trigonal Fe-Co-Ni compound FeCo3Ni8 [P-31m]
functional: DFT-PBEsol
single-crystal elastic constant C13: 128.8 GPa
single-crystal elastic constant C33: 435.1 GPa
single-crystal elastic constant C44: 92.00 GPa
largest atomic spin magnetic moment: 2.724 Bohr magnetons
Poisson's ratio (Hill): 0.297
longitudinal wave velocity of the polycrystalline aggregate: 6.370 km/s

rhombohedral iron aluminum germanide Fe3AlGe [R-3m]
functional: DFT-PBEsol
single-crystal elastic constant C13: 73.18 GPa
single-crystal elastic constant C33: 288.4 GPa
single-crystal elastic constant C44: 60.15 GPa
largest atomic spin magnetic moment: 1.716 Bohr magnetons
Poisson's ratio (Hill): 0.299
longitudinal wave velocity of the polycrystalline aggregate: 6.130 km/s